We ran r²SCAN on ScGa2 in P6/mmm and found that its formation energy is -0.62 eV/atom.
When Zr8MnNi in C2/m (2 + 2 superlattice) is calculated with GGA-PBEsol, the formation energy is -0.09 eV/atom.